Computed values

1. amorphous In-Ga-Zn oxide (In:Ga:Zn = 3:1:1), H atom (neighbours Zn at 1.75 Å (which has 3 O), In at 1.83 Å (4 O); nearest O at 2.50 and 2.54 Å) at an O vacancy holding two H (charge 0; as two H on metals; the missing O was bonded to 4 In; nearest metals In at 2.1 Å, In at 2.2 Å, In at 2.4 Å, In at 2.6 Å and In at 3.8 Å): HSE06 on r2SCAN geometries (remark: such values missed their lab check, which had only other elements; a learned potential made the glass; the structure isn't a minimum in HSE06) ²H quadrupole coupling C_Q (eQV_zz/h) 0.063 MHz, asymmetry parameter η of the electric field gradient tensor 0.21
2. wet-etch step in which acid hydrolysis with H3O⁺(aq) breaks the B-O bond of B(OH)2-OSi(OH)3 (model cluster for borosilicate glass), explicit solvation by 4 further H2O, 1 mol dm⁻³ etchant, by an associative mechanism: LC-ωPBE-D3(BJ)/SMD//B3LYP-D4 (remark: this method missed its lab check; probably too high, as the hydronium must stay beside the bond) G_rel of the reactant complex (RC) at 25 °C, with the infinitely separated reactants set to zero 30.3 kJ mol⁻¹, Gibbs free energy change at 25 °C from the separated reactants to transition state 1 (B-O bond-forming step) 60.4 kJ mol⁻¹, free-energy difference at 25 °C (first intermediate, an adduct, minus separated reactants) 43.9 kJ mol⁻¹, ΔG of the second intermediate vs. separated reactants (adduct, 25 °C) 61.9 kJ mol⁻¹, Gibbs free energy of TS3 (B-O bond cleavage and H transfer) relative to the separated reactants at 25 °C 65.8 kJ mol⁻¹, G(product complex) − G(separated reactants) at 25 °C 32.7 kJ mol⁻¹
3. aqueous conversion of [Co(C6H6NO6)(H2O)2]⁻ (distorted octahedral, quartet, ligand bound by 1 amine N and 3 carboxyl O) to [Co(C6H6NO6)(H2O)3]⁻ (capped octahedral, quartet, ligand bound by 1 amine N and 3 carboxyl O), balanced by liquid water; ligand, in any protonation state: nitrilotriacetate: LC-ωPBE-D3(BJ)/SMD//B3LYP-D4 with no outer waters (remark: not checked against measurements) standard free energy change ΔG° at 25 °C 21.0 kJ mol⁻¹
4. monoclinic HfO2 in P21/c, H_{i}-O_{i}, net magnetization 0 μB (q = +1), 1 μB (q = 0), metastable geometry for q = 0: r²SCAN (remark: one charge is never the lowest (negative U); from an extrapolated curve; such barriers missed their lab check, and real ones can be far lower) classical barrier to electron trapping by the defect in charge state +1, from configuration-coordinate curves 0.02 eV, non-radiative electron-capture barrier by Marcus theory, starting from charge state +1 0.00 eV
5. H_i in a-In-Si-O (In:Si = 14:1), number of atoms: 152, sample index: 4: HSE06 + transition-state theory with r2SCAN prefactors (remark: a learned potential made the glass; the activation energy is too high, to judge by measurements on In-Ga-Zn oxides) log10(D [cm²/s]) (q = +1, T = 100 °C) -15.2, log10(D [cm²/s]) (q = +1, T = 200 °C) -12.3, log10(D [cm²/s]) (q = +1, T = 300 °C) -10.5, log10(D [cm²/s]) (q = +1, T = 400 °C) -9.1
6. polar orthorhombic (Pca21) Hf0.75Zr0.25O2 with Sc on 12.5% of the cation sites and compensating vacancies on 3.12% of the O sites, stress-free, one quasi-random Hf21Zr7Sc4O62 cell, single domain, axis 1 the long one and 3 along the polarization as counted from fluorite: r²SCAN (remark: not checked against measurements; functionals disagree widely) piezoelectric stress constant e33 -0.59 C m⁻²
7. B solute at a symmetric Σ11 (113)/[1-10] tilt boundary in BCC W, interstitial solute, 3.0×10¹⁴ atoms/cm²: LAK + Landauer transport (remark: the same calculation in r2SCAN missed its lab check on pure metals' clean boundaries; the functionals differ widely on the added resistance; may not be converged) segregation-induced change in GB specific resistance 0.2 fΩ m², Sharvin-corrected specific resistance 1.67 fΩ m², average reflection probability R 55.8 %, Landauer conductance divided by cross-sectional area 0.3331 ×10¹⁵ S/m²
8. nitrogen at a coherent Σ3 (111)[1-10] twin boundary in face-centered cubic iridium, solute coverage 1.3 atoms/nm²: r²SCAN (remark: this method missed its lab check) segregation energy at the most favorable segregation site, referenced to the lowest-energy bulk Ir site (negative means segregation is favorable) -0.08 eV
9. germanium-doped 2H-WSe2 (P63/mmc) at a doping level of 6.7×10²⁰ atoms/cm³ (2.08% Se-site substitution), layered crystal in bulk form, neutral dopant superlattice, r2SCAN+rVV10 cell parameters of the undoped host, SOC excluded: TASK on r2SCAN+rVV10 geometries (remark: not checked against measurements) E_C(doped) − E_C(undoped) with the host cores aligned 0.012 eV, Bloch character retained by the conduction band edge 96 %, atom-projected weight of Ge at the conduction band edge E_C 0.2 %
10. AlN (aluminum nitride), Ru_{Al}, charge -2, spin 3/2, about C3v symmetry, nucleus: Al with 4 N at 1.82 to 1.91 Å, 3.27 Å from the atom with the most spin, mean of 3 alike: HSE quadrupole coupling constant C_Q(²⁷Al) -5.65 MHz, η_Q 0.01, Voronoi spin population of the atom 0.009 electrons, site-projected net spin of s character (PAW sphere) 0.001 electrons, p-projected spin magnetization within the atom's PAW sphere 0.001 electrons, d contribution to the site's PAW-sphere spin magnetisation 0.002 electrons
11. elementary step CH3C* → CH3* + C* on RuAl(110) with mixed Al/Ru termination: harmonic transition-state theory on optB88-vdW//rev-vdW-DF2 (remark: the same calculation in rev-vdW-DF2 missed its lab check on barriers) base-10 logarithm of the forward reaction rate constant in s⁻¹ at 200 °C -4.6, base-10 logarithm of the forward reaction rate constant in s⁻¹ at 300 °C -1.5, base-10 logarithm of the forward reaction rate constant in s⁻¹ at 400 °C 0.6, log10 of the reverse rate coefficient in s⁻¹ per surface site at 300 °C, for unit coverages of the reacting species 3.5
12. a-InGaZnO4 surface at a coverage of 6.9 OH/nm², band of the O-H stretch of hydrogen-bonded OH bonded to Al and In (one mode per cell) at the reacting site before the step O-AlCl2* + H2O → O-AlCl(OH)* + HCl (earlier: AlCl3 monomer binds at O-H and loses Cl as HCl), simulation cell of 1.2 nm²: GGA-PBEsol (remark: not checked against measurements; one small patch, and a learned potential made the glass; rough, from few k-points) IR band intensity per simulation cell (sum over both field directions parallel to the surface) 1100 km/mol
13. product complex of the gas-phase abstraction Ru(cod)(CO)3 + NH2 → Ru(cyclo[CH2CH2CHCHCH2CHCHCH])(CO)3 + NH3, doublet; cod: 1,5-cyclooctadiene: ωB97M-V//ωB97X-D3(BJ) (remark: not checked against measurements) H − H(separated reactants) at 298 K -107.8 kJ mol⁻¹
14. F on O's site in amorphous Ga2O3, at an O site originally bonded to Ga at 1.81 Å, Ga at 1.87 Å, Ga at 1.92 Å: HSE06 (relaxed in HSE06) (remark: a learned potential made the glass; not checked against measurements; one site in one model) Fermi level, counted upwards from the conduction band minimum, at which the ion takes two electrons and parts into a neutral O vacancy and a distant ion (charge +1) -0.09 eV
15. gas-phase addition Mo((CH3)3CN)2Cl2 + SiH4 → MoH(SiH3NC(CH3)3)((CH3)3CN)Cl2: r2SCAN-D4//ωB97X-D3(BJ) (remark: not checked against measurements) activation enthalpy at 298 K relative to the separated reactants on the singlet surface 67.6 kJ mol⁻¹
16. 4H-SiC(0001), with one OH on each top Si atom, ordered monolayer of the aminosilane C10H17NSi (O-H* + R-SiMe2(NMe2) → O-SiMe2R* + HNMe2, R = phenyl), 2.44 molecules per nm², 1 per cell: r2SCAN+rVV10 on rev-vdW-DF2 geometries (remark: this kind of calculation missed its lab check; on the hexagonally stacked one of this polytype's two terraces; such changes were mostly too negative; the uncoated slab has two close forms, which differ in work function) surface-dipole contribution to the work function change on coating (vacuum-level step, no band bending) -0.17 eV
17. second intermediate in the aqueous cleavage of the Si-C bond of Si(OH)2F-CH3 (a cluster model of a low-k organosilicate) by two HF, 3 further explicit waters, etchant at 1 mol/L, its parts already together, associative path; at this point: adduct: B3LYP-D4/C-PCM distance between the central Si and the leaving C 1.894 Å
18. Al-site P at the commensurate Al3Sc(111)/TaN(0001) heterointerface, with TaN in the WC structure type and N-terminated, areal solute density 1/0.87 nm⁻², commensurate 1:4 surface cells, θ = 0°, ε(TaN) = -1.6%, -1.6%: r²SCAN (remark: not checked against measurements; an idealized interface, with no sites tried inside the TaN; the conductor would break within itself first; the fracture surfaces are metastable) E_FS^seg, bulk Al3Sc substitutional site to Al3Sc fracture surface (negative if bound) -1.26 eV
19. amorphous oxide of Ga and Zn in the atomic ratio 1:2, Ga atom (neighbours O at 1.87, 1.90, 2.04 and 2.04 Å; H at 1.66 Å; nearest metal Zn at 2.96 Å; 1.66 Å from the defect) at interstitial H (charge -1; as H on metal; nearest metals Ga at 1.7 Å, Zn at 1.7 Å, Ga at 2.6 Å, Zn at 2.9 Å and Zn at 3.3 Å): HSE06 ΔSCF on r2SCAN geometries (remark: not checked against measurements; a learned potential made the glass; usually not the lowest form at this charge; without the cell's charged background, about 0.2 eV higher per unit of positive charge) Ga 2p core-level binding energy shift relative to the Ga average in the defect-free film 0.14 eV
20. hexagonal ZnO (zinc oxide) in P63mc, WZ structure, constant hydrostatic P = 4 GPa, tension ∥ [0001], other σ_ij relaxed, σ and ε referenced to the hydrostatic state at P: r²SCAN lowest phonon frequency at 18.8% tensile strain (small-supercell wavevectors, translational modes excluded, negative if imaginary) 2.10 THz
21. O2 surface species on C54-TiSi2(131) with Si and Ti in the outermost layer (axis lengths a < b < c): detailed balance with unit sticking on rev-vdW-DF2 (remark: this method missed its lab check on binding energies; some starts fell apart, so it may be short-lived) common logarithm of the desorption rate coefficient k_des in s⁻¹ at 200 °C -16.8, common logarithm of the desorption rate coefficient k_des in s⁻¹ at 300 °C -11.0, common logarithm of the desorption rate coefficient k_des in s⁻¹ at 400 °C -7.0
22. orthorhombic NiSi (nickel silicide) in Pnma, dissolved Os, rich limits from the elemental reference phases or the onset of spontaneous vacancy formation, neglecting secondary compound phases: optB86b-vdW on r2SCAN geometries (remark: not checked against measurements) activation energy for interstitial diffusion at equilibrium under Ni-rich conditions, referenced to the most stable site 3.76 eV, activation energy for interstitial diffusion at equilibrium under Si-rich conditions, referenced to the most stable site 4.75 eV
23. fully OH-passivated Si(111) (one group on each first-layer atom), band of the bend of OH bonded to Si (4 modes per cell) at the reacting site after the step O-H* + SiMe3(NMe2) → O-SiMe3* + HNMe2, simulation cell of 1.2 nm²: rev-vdW-DF2 (remark: not checked against measurements; an idealized termination; the product may have lower forms) infrared intensity per cell for polarization perpendicular to the surface 82 km/mol
24. Mg on a grain-boundary Sc site in L12 Al3Sc (Σ11 symmetric tilt, plane (113), axis [1-10]), one solute per 1.11 nm² of boundary area: GGA-PBEsol (remark: not checked against measurements) change in Griffith work of interfacial separation per solute atom (Rice-Wang, negative if embrittling), solute at the energetically preferred site on either fracture surface -0.63 eV
25. α-cristobalite SiO2(101) surface with 4.9 single silanol groups/nm², reaction O-InMe2* + glycol → O-InMe(OCH2CH2OH)* + CH4 (co-reactant's ligand exchange; following O-H* + InMe3 → O-InMe2* + CH4; the grafted In is bonded to one O and one OH of the surface), simulation cell of area 1.63 nm²: rev-vdW-DF2//r2SCAN+rVV10 (remark: r2SCAN+rVV10 missed its lab check on barriers) activation energy E_a measured from the adsorbed state 1.15 eV, TS energy relative to isolated reactants 0.03 eV, E_a,rev (from adsorbed products) 1.15 eV
26. reaction Ni(CH2CHCH2)Cp(g) + 21 O3(g) → Ni(s) + 8 CO2(g) + 21 O2(g) + 5 H2O(g): RPBE//rev-vdW-DF2 (remark: this method missed its lab check, putting depositions too far uphill) electronic energy of reaction -75.14 eV, free energy change of the reaction at 200 °C, 1 bar of each gas -82.89 eV, free energy change of the reaction at 300 °C, 1 bar of each gas -84.60 eV, free energy change of the reaction at 400 °C, 1 bar of each gas -86.26 eV
27. reaction AlH(CH3)2* → Al(CH3)2* + H* on Al-terminated γ-TiAl(110) precovered with 17.5 F per nm², A = 1.37 nm²: r2SCAN+rVV10//rev-vdW-DF2 (remark: this method puts whole depositions too far uphill; the surface itself rearranges; an adsorbed state may be short-lived; it may split as it lands; the layer has a lower arrangement that the search missed; the search may have missed a lower arrangement of the layer; may include a further rebuilding of the surface; the slab's lower magnetic state isn't used) ΔE_rxn (species adsorbed separately) -0.84 eV
28. amorphous Ga-Zn oxide (Ga:Zn = 1:1), Zn atom (bonded to 4 O at 1.89 to 2.02 Å), defect-free, quenched sample 6: LAK on r2SCAN geometries (remark: such values missed their lab check; a learned potential made the glass) C_Q(⁶⁷Zn) 20.6 MHz
29. tetragonal ZrSiO4 in I41/amd, P_{O}: r²SCAN local magnetic moment on the P atom in charge state 0, within its PAW sphere 0.38 μB
30. ordered Hf0.5Zr0.5O2 in P-1, Pt_{Zr}, alloy with an ordered atomic arrangement: HSE d_NN(Pt–O) at q = -2 1.96 Å, displacement of Pt from the lattice site in charge state -2 0.85 Å, d_NN(Pt–O) at q = -4 1.92 Å, displacement of Pt from the lattice site in charge state -4 1.40 Å
31. GaN (gallium nitride), Sn_{Ga}-V_{Ga}, charge 0, spin 1, about Cs symmetry, nucleus: N with 2 Ga at 1.88 Å and 1 Sn at 1.98 Å, 3.39 Å from the atom with the most spin: r2SCAN on HSE06 geometries ¹⁴N nuclear quadrupole coupling constant -2.33 MHz, Voronoi spin population of the atom 0.046 electrons
32. As dangling bond (backed by two Ga) with added NH2 near the interface of Al2O3 on As-terminated GaAs(001), 0.7 Å into the GaAs from its upper (001) interface with Al2O3, arsenic-terminated (interface 1): HISS (remark: one site in one model; the site was built around H, so may be tight; a lower structure may be missing; the passivant also bonds to other atoms; a nearby site is lower; a lower state of another sort isn't counted; not checked against measurements) passivation energy with atoms taken from or released to N2 and H2 molecules, E_F at mid-gap of GaAs (negative exothermic) -0.97 eV, passivation energy ΔE_pass with NH3 as precursor and 1/2 H2 as by-product (negative = exothermic), E_F at midgap of GaAs 0.26 eV